PBEsol predicts that the trigonal NaTl2CrCl6 (10-10) surface (space group P-3m1) (thickness t = 6.0 Å) has a magnetic moment of 0.30 μB per atom. HSE06 gives tetragonal Zr2AgAl2 (space group P4/mbm) a theoretical band gap of 0.00 eV.